DFT results

Within r2SCAN shifted to the HSE06 gap, Sc$_{2}$(TeO$_{3}$)$_{3}$ in P6$_{3}$/m is found to have an index of refraction at 589 nm for light polarized perpendicular to the c-axis of 1.91 and a refractive index along the c axis at 589 nm of 1.97.